Relaxed structures from a DFT study of As on Al's site at the As core of the 30° Shockley partial in AlAs (F-43m)

They can include metastable forms and reference structures, such as a clean host or a free molecule. Learned potentials proposed many of the starting structures, and made any amorphous part.

The defect in the dipole's cell (Al287As289), relaxed in r2SCAN:
576
Lattice="21.4726 -19.6914 0.9582 20.3661 19.6914 -0.876 0 0 16.0645" pbc="T T T"
As 12.512 9.405 -0.386
Al 14.848 10.225 -0.259
Al 28.768 10.238 -0.303
As 17.218 6.14 -0.215
As 24.189 6.131 -0.177
Al 26.501 6.946 -0.229
Al 19.545 6.951 -0.179
As 19.514 9.408 -0.188
As 26.465 9.402 -0.228
Al 21.835 10.223 -0.18
As 14.875 12.688 -0.23
Al 17.208 13.508 -0.151
Al 24.146 13.5 -0.163
Al 24.263 3.675 -0.125
As 21.832 12.681 -0.139
As 17.272 15.968 -0.059
As 24.164 15.958 -0.076
Al 19.603 16.806 -0.031
Al 12.967 -2.929 0.232
Al 26.911 -2.864 0.214
As 31.693 -3.601 0.365
Al 10.735 -6.299 0.488
Al 31.672 -6.085 0.467
As 10.747 -3.889 0.527
As 8.395 -7.013 0.612
Al 6.094 -2.891 0.75
Al 34.046 -2.82 0.827
As 6.103 -0.423 0.945
Al 3.875 0.447 0.996
As 41.273 -0.422 1.076
Al 38.974 0.411 1.135
As 34.211 -0.376 1.228
As 4.223 2.89 1.217
Al 6.586 3.683 1.281
As 6.652 6.144 1.371
Al 34.544 3.752 1.479
As 34.585 6.202 1.515
Al 9.004 6.914 1.532
As 32.237 3.023 1.635
Al 11.346 10.259 1.599
As 11.418 2.806 1.66
As 13.701 6.128 1.696
Al 29.956 7.008 1.662
As 29.939 9.454 1.685
Al 13.748 3.668 1.772
Al 27.727 3.681 1.826
As 20.706 6.128 1.836
As 27.665 6.142 1.772
Al 16.035 6.948 1.781
Al 23.025 6.943 1.83
As 16.019 9.408 1.761
As 22.989 9.399 1.825
Al 18.348 10.225 1.818
Al 25.304 10.21 1.789
As 25.288 12.664 1.829
As 30.084 -0.431 1.914
As 18.456 2.858 1.877
As 25.424 2.857 1.888
Al 20.778 3.672 1.892
As 18.361 12.685 1.859
Al 20.683 13.507 1.88
As 9.491 -0.664 2.046
As 16.247 -0.415 2.023
As 23.26 -0.424 2.022
Al 11.675 0.385 2.023
Al 18.574 0.404 2.009
Al 25.566 0.4 1.994
As 20.73 15.967 1.972
Al 23.047 16.804 1.956
As 18.755 -16.817 2.212
Al 21.07 -15.986 2.174
As 21.142 -13.525 2.248
Al 21.141 -6.149 2.24
As 21.082 -3.693 2.163
Al 16.425 -2.87 2.179
Al 23.4 -2.878 2.17
Al 16.526 -12.687 2.309
Al 23.465 -12.707 2.255
As 16.531 -10.231 2.331
As 23.492 -10.247 2.278
Al 18.845 -9.421 2.282
Al 25.82 -9.433 2.319
As 18.824 -6.963 2.258
As 25.814 -6.973 2.287
Al 14.171 -6.154 2.337
As 14.12 -3.684 2.271
As 28.101 -3.693 2.262
Al 30.423 -2.833 2.301
Al 32.214 0.67 2.302
Al 28.143 -6.151 2.357
As 30.499 -10.294 2.455
Al 11.895 -9.452 2.473
As 11.879 -7.005 2.511
As 32.84 -6.952 2.506
Al 9.546 -3.061 2.502
Al 7.228 -6.22 2.636
Al 35.183 -6.161 2.725
As 7.229 -3.776 2.706
As 35.238 -3.7 2.816
Al 37.591 -2.886 2.915
Al 7.419 0.409 2.87
As 2.81 -0.423 3.011
As 37.815 -0.431 3.122
Al 0.527 0.421 3.053
Al 35.514 0.374 3.219
As 7.791 2.829 3.288
As 35.662 2.858 3.448
Al 33.433 6.997 3.546
Al 10.165 3.587 3.601
As 10.176 6.07 3.58
As 12.512 9.412 3.632
Al 31.145 3.824 3.677
As 31.103 6.258 3.667
Al 12.506 6.936 3.682
Al 28.779 10.239 3.711
As 14.942 2.853 3.811
As 28.891 2.858 3.822
As 17.211 6.131 3.802
As 24.193 6.132 3.836
Al 19.539 6.947 3.838
Al 26.504 6.954 3.784
As 19.514 9.405 3.828
As 26.47 9.41 3.787
Al 14.846 10.231 3.758
Al 21.836 10.223 3.837
As 14.867 12.696 3.789
As 21.95 2.855 3.908
Al 17.275 3.675 3.867
Al 24.26 3.674 3.887
As 21.84 12.684 3.877
Al 17.2 13.509 3.869
Al 24.157 13.504 3.853
As 24.201 15.968 3.936
As 19.779 -0.42 4.01
As 26.695 -0.425 4.034
Al 15.078 0.404 4.033
Al 22.086 0.4 4.009
Al 28.997 0.38 3.958
As 17.253 15.969 3.967
Al 19.582 16.803 3.992
As 12.752 -0.435 4.127
As 22.213 -16.809 4.179
Al 17.597 -15.993 4.234
Al 24.542 -15.979 4.19
As 17.601 -3.694 4.184
As 24.578 -3.7 4.199
Al 19.909 -2.875 4.157
Al 26.901 -2.872 4.237
As 17.667 -13.527 4.302
As 24.625 -13.52 4.268
Al 19.982 -12.706 4.263
Al 26.959 -12.708 4.328
As 20.001 -10.244 4.287
As 26.996 -10.244 4.341
Al 15.373 -9.424 4.349
Al 22.322 -9.428 4.282
As 15.35 -6.967 4.329
As 22.308 -6.969 4.256
Al 17.66 -6.151 4.264
Al 24.633 -6.157 4.281
Al 12.952 -2.888 4.288
Al 29.334 -9.432 4.439
As 29.348 -6.954 4.389
As 31.707 -3.591 4.377
As 13.07 -10.252 4.451
Al 10.696 -6.176 4.52
Al 31.676 -6.081 4.48
As 8.393 -7.001 4.627
As 10.661 -3.701 4.566
Al 6.155 -2.91 4.758
Al 34.084 -2.851 4.829
As 6.36 -0.442 4.912
Al 32.283 0.669 4.891
Al 4.043 0.416 4.991
As 41.199 -0.424 5.116
Al 38.907 0.415 5.176
As 4.25 2.875 5.227
As 34.421 -0.443 5.263
Al 6.598 3.683 5.287
As 6.658 6.145 5.381
Al 34.567 3.757 5.481
As 34.592 6.207 5.538
Al 9 6.936 5.553
Al 11.346 10.267 5.615
As 11.392 2.785 5.685
As 32.28 3 5.657
As 13.694 6.118 5.715
Al 29.951 7.016 5.692
As 29.937 9.459 5.707
Al 13.738 3.653 5.788
Al 27.718 3.685 5.814
As 27.661 6.146 5.784
Al 16.031 6.944 5.796
Al 23.031 6.945 5.844
As 16.019 9.406 5.775
As 22.993 9.402 5.84
Al 18.349 10.223 5.833
Al 25.308 10.212 5.806
As 25.293 12.667 5.848
As 18.469 2.862 5.886
As 25.417 2.857 5.899
Al 20.787 3.677 5.906
As 20.713 6.133 5.851
As 18.364 12.684 5.871
Al 20.687 13.507 5.893
As 16.337 -0.424 6.001
As 23.238 -0.427 6.036
As 30.278 -0.365 5.958
Al 18.632 0.408 6.004
Al 25.535 0.4 6.019
As 20.738 15.968 5.978
Al 23.056 16.806 5.96
As 18.739 -16.814 6.231
Al 21.056 -15.982 6.194
As 21.078 -3.694 6.179
Al 16.443 -2.879 6.186
Al 23.395 -2.879 6.185
Al 11.647 0.378 6.213
As 21.137 -13.522 6.266
Al 16.531 -12.684 6.325
Al 23.46 -12.698 6.274
As 23.492 -10.238 6.295
Al 18.846 -9.42 6.3
Al 25.822 -9.424 6.339
As 18.822 -6.963 6.276
As 25.822 -6.962 6.304
Al 14.189 -6.176 6.345
Al 21.139 -6.151 6.257
As 14.148 -3.72 6.266
As 28.125 -3.672 6.275
Al 30.452 -2.796 6.314
As 16.531 -10.227 6.351
Al 28.154 -6.137 6.373
As 30.497 -10.279 6.474
Al 11.897 -9.463 6.465
As 11.891 -7.02 6.472
As 32.837 -6.946 6.524
Al 7.236 -6.222 6.659
Al 9.535 -3.019 6.673
Al 35.179 -6.157 6.752
As 7.228 -3.776 6.751
As 35.224 -3.696 6.858
Al 37.575 -2.878 6.944
As 2.844 -0.418 6.965
Al 0.553 0.423 7.025
Al 7.355 0.436 7.01
As 37.762 -0.419 7.184
As 9.538 -0.604 7.26
Al 35.462 0.436 7.309
As 7.776 2.859 7.313
As 35.661 2.895 7.478
Al 10.164 3.611 7.617
As 10.175 6.088 7.596
Al 33.427 7.008 7.565
As 12.514 9.42 7.647
Al 31.123 3.762 7.669
As 31.112 6.214 7.675
Al 12.509 6.946 7.696
Al 28.772 10.239 7.729
As 14.976 2.861 7.817
As 28.856 2.884 7.829
As 17.223 6.144 7.816
Al 26.504 6.948 7.802
As 19.517 9.411 7.844
As 26.469 9.405 7.804
Al 14.851 10.231 7.772
As 14.876 12.694 7.802
Al 29.03 0.434 7.909
As 21.958 2.857 7.924
Al 17.298 3.69 7.875
Al 24.267 3.677 7.905
As 24.192 6.134 7.853
Al 19.549 6.954 7.853
Al 21.838 10.225 7.853
As 21.836 12.684 7.894
Al 17.209 13.511 7.881
Al 24.151 13.499 7.869
As 19.793 -0.418 8.03
As 26.728 -0.414 8.021
Al 15.254 0.417 8.014
Al 22.093 0.401 8.033
As 17.272 15.97 7.974
As 24.171 15.958 7.952
Al 19.603 16.806 8.004
As 13.009 -0.469 8.076
As 22.22 -16.808 8.187
Al 24.551 -15.981 8.196
As 17.601 -3.694 8.206
As 24.585 -3.691 8.212
Al 19.911 -2.873 8.175
Al 26.91 -2.864 8.245
Al 17.603 -15.985 8.26
As 17.669 -13.521 8.322
As 24.627 -13.522 8.277
Al 19.983 -12.701 8.283
Al 26.962 -12.715 8.343
As 20.005 -10.24 8.304
Al 22.325 -9.424 8.3
As 22.312 -6.964 8.272
Al 17.657 -6.152 8.284
Al 24.637 -6.15 8.296
Al 13.02 -2.929 8.291
As 26.996 -10.249 8.358
Al 15.365 -9.424 8.37
As 15.344 -6.967 8.357
As 29.343 -6.956 8.409
As 31.692 -3.599 8.398
As 13.05 -10.227 8.477
Al 29.331 -9.432 8.461
Al 10.747 -6.302 8.52
Al 31.671 -6.084 8.5
As 10.782 -3.89 8.543
As 8.405 -7.01 8.644
Al 6.105 -2.903 8.774
Al 34.045 -2.82 8.86
As 6.152 -0.431 8.937
Al 3.91 0.443 9.022
As 41.269 -0.422 9.119
Al 38.971 0.412 9.174
As 4.234 2.889 9.248
As 34.209 -0.376 9.261
Al 6.595 3.686 9.313
As 6.655 6.146 9.407
Al 34.544 3.752 9.513
As 34.586 6.202 9.552
Al 9.002 6.927 9.578
Al 11.347 10.264 9.634
As 11.459 2.827 9.664
As 32.237 3.023 9.669
As 13.716 6.146 9.724
Al 29.958 7.015 9.696
As 29.941 9.463 9.721
As 9.62 -0.597 9.802
Al 13.784 3.691 9.788
As 27.667 6.147 9.805
Al 16.049 6.962 9.81
As 16.026 9.419 9.792
Al 25.315 10.225 9.822
As 30.08 -0.43 9.947
As 18.48 2.869 9.901
As 25.426 2.86 9.919
Al 20.795 3.685 9.92
Al 27.729 3.685 9.858
As 20.718 6.14 9.868
Al 23.035 6.954 9.862
As 23 9.411 9.857
Al 18.355 10.233 9.85
As 18.367 12.692 9.891
As 25.306 12.681 9.86
Al 20.69 13.512 9.912
As 16.388 -0.42 10.037
Al 11.83 0.413 10.001
Al 18.669 0.416 10.034
Al 25.569 0.403 10.026
As 20.74 15.972 10.002
Al 23.06 16.806 9.987
As 23.263 -0.42 10.053
As 18.754 -16.815 10.246
Al 21.068 -15.984 10.209
As 21.085 -3.69 10.195
Al 16.454 -2.875 10.214
Al 23.402 -2.874 10.202
As 21.141 -13.524 10.282
Al 16.527 -12.687 10.344
Al 23.464 -12.705 10.29
As 23.491 -10.244 10.312
Al 18.846 -9.42 10.315
As 18.826 -6.962 10.291
As 25.812 -6.97 10.32
Al 21.142 -6.147 10.273
As 14.153 -3.706 10.316
As 28.098 -3.691 10.295
Al 30.421 -2.831 10.334
Al 32.211 0.67 10.335
As 16.532 -10.231 10.366
Al 25.818 -9.43 10.354
Al 14.185 -6.164 10.376
Al 28.141 -6.149 10.392
As 30.499 -10.285 10.495
Al 11.893 -9.432 10.515
As 32.84 -6.948 10.54
Al 9.577 -2.991 10.473
As 11.878 -6.978 10.56
Al 7.247 -6.196 10.664
As 7.265 -3.745 10.73
Al 35.183 -6.159 10.758
As 35.238 -3.698 10.849
Al 7.514 0.408 10.815
Al 37.591 -2.886 10.948
As 2.845 -0.422 11.039
Al 0.551 0.42 11.083
As 37.812 -0.431 11.157
Al 35.511 0.374 11.252
As 7.819 2.823 11.309
As 35.662 2.857 11.481
Al 10.191 3.571 11.603
As 10.192 6.059 11.618
Al 33.432 7.003 11.579
Al 31.145 3.827 11.71
As 31.104 6.261 11.7
Al 12.518 6.938 11.711
As 12.515 9.413 11.665
Al 28.788 10.266 11.743
As 14.992 2.88 11.825
As 17.228 6.151 11.832
Al 26.511 6.967 11.816
As 26.481 9.427 11.82
Al 14.85 10.234 11.79
As 14.869 12.699 11.821
As 21.958 2.862 11.941
As 28.89 2.86 11.856
Al 17.314 3.699 11.891
Al 24.266 3.682 11.92
As 24.2 6.141 11.869
Al 19.554 6.96 11.87
As 19.523 9.417 11.86
Al 21.844 10.233 11.869
As 21.85 12.693 11.909
Al 17.202 13.511 11.901
Al 24.168 13.514 11.885
As 12.981 -0.397 12.025
Al 15.248 0.443 12.007
Al 28.995 0.382 11.993
As 17.257 15.971 11.999
As 24.219 15.978 11.965
Al 19.588 16.804 12.022
As 19.808 -0.415 12.062
As 26.692 -0.422 12.07
Al 22.106 0.406 12.052
As 22.22 -16.809 12.21
Al 24.55 -15.983 12.222
As 17.615 -3.694 12.226
As 24.577 -3.696 12.234
Al 19.922 -2.87 12.194
Al 17.597 -15.993 12.268
As 17.667 -13.527 12.336
As 24.627 -13.522 12.3
Al 19.982 -12.705 12.297
As 20.002 -10.243 12.321
Al 22.322 -9.425 12.316
As 22.308 -6.966 12.29
Al 17.666 -6.151 12.301
Al 24.633 -6.154 12.315
Al 12.977 -2.852 12.3
Al 26.9 -2.87 12.27
Al 26.96 -12.709 12.363
As 26.996 -10.244 12.374
Al 15.376 -9.423 12.386
As 15.357 -6.969 12.371
As 29.347 -6.952 12.424
As 31.706 -3.591 12.41
As 13.07 -10.243 12.485
Al 29.333 -9.429 12.478
Al 31.676 -6.08 12.514
Al 10.694 -6.081 12.554
As 10.645 -3.567 12.607
As 8.408 -6.967 12.661
Al 6.176 -2.893 12.785
Al 34.083 -2.851 12.862
As 6.459 -0.433 12.909
Al 32.281 0.669 12.924
Al 4.11 0.409 13.007
As 41.209 -0.423 13.14
Al 38.914 0.414 13.205
As 34.418 -0.443 13.296
As 4.265 2.87 13.254
Al 6.612 3.673 13.316
As 6.664 6.137 13.409
Al 34.567 3.757 13.513
As 34.593 6.206 13.567
Al 9.007 6.922 13.589
Al 11.347 10.262 13.649
As 11.458 2.771 13.721
As 32.28 3 13.689
As 13.7 6.113 13.743
Al 29.952 7.023 13.724
As 29.938 9.468 13.738
Al 13.802 3.649 13.817
Al 27.718 3.689 13.847
As 27.662 6.15 13.817
Al 16.037 6.946 13.826
As 16.02 9.407 13.807
Al 25.311 10.22 13.839
As 18.475 2.867 13.922
As 25.417 2.86 13.933
Al 20.793 3.681 13.94
As 20.716 6.137 13.884
Al 23.034 6.95 13.877
As 22.996 9.406 13.873
Al 18.351 10.226 13.865
As 18.366 12.686 13.903
As 25.297 12.675 13.882
Al 20.69 13.51 13.923
As 16.351 -0.417 14.043
As 30.276 -0.365 13.991
As 11.513 0.25 14.024
As 20.744 15.97 14.008
Al 23.064 16.809 13.989
As 23.237 -0.424 14.086
Al 18.646 0.414 14.051
Al 25.534 0.403 14.059
Al 21.06 -15.984 14.225
As 21.08 -3.692 14.219
Al 16.447 -2.874 14.219
Al 23.397 -2.877 14.223
As 18.742 -16.815 14.262
As 21.138 -13.523 14.297
Al 23.46 -12.699 14.305
As 23.492 -10.238 14.326
Al 18.847 -9.419 14.334
As 18.824 -6.961 14.314
As 25.822 -6.962 14.336
Al 21.14 -6.149 14.293
As 14.143 -3.7 14.293
As 28.125 -3.671 14.308
Al 30.452 -2.796 14.347
Al 16.532 -12.684 14.359
As 16.533 -10.228 14.387
Al 25.822 -9.424 14.371
Al 14.186 -6.161 14.377
Al 28.153 -6.136 14.406
As 30.501 -10.29 14.506
Al 11.893 -9.438 14.489
As 11.88 -6.986 14.494
As 32.837 -6.95 14.557
Al 7.237 -6.202 14.694
Al 35.179 -6.159 14.785
As 7.226 -3.757 14.79
Al 9.504 -2.908 14.77
As 35.226 -3.698 14.89
Al 37.576 -2.879 14.975
As 2.868 -0.415 14.975
Al 0.569 0.42 15.045
Al 7.358 0.402 15.096
As 37.764 -0.42 15.212
Al 35.464 0.435 15.339
As 7.762 2.84 15.344
As 35.662 2.894 15.508
As 9.508 -0.563 15.628
As 10.18 6.04 15.617
Al 33.426 7.009 15.591
Al 10.152 3.543 15.665
Al 31.123 3.763 15.7
As 31.112 6.215 15.704
Al 12.504 6.927 15.727
Al 29.031 0.434 15.943
As 14.971 2.866 15.865
As 28.856 2.885 15.861
Al 17.297 3.687 15.912
Al 15.181 0.424 16.005
As 21.951 2.855 15.962
As 12.877 -0.424 16.068
As 19.766 -0.417 16.091
As 26.731 -0.414 16.056
Al 22.075 0.4 16.08
As 22.225 -16.811 16.216
Al 24.556 -15.984 16.223
As 17.592 -3.688 16.244
As 24.587 -3.692 16.247
Al 19.905 -2.873 16.212
Al 17.605 -15.986 16.29
As 24.629 -13.524 16.305
Al 19.984 -12.703 16.314
As 20.006 -10.242 16.337
Al 22.325 -9.425 16.332
As 22.313 -6.966 16.306
Al 24.638 -6.151 16.329
Al 17.653 -6.147 16.318
As 17.67 -13.523 16.354
Al 26.965 -12.72 16.37
As 26.998 -10.253 16.387
Al 15.363 -9.419 16.401
As 15.338 -6.959 16.388
As 29.344 -6.958 16.439
As 13.049 -10.225 16.495
Al 29.333 -9.436 16.49
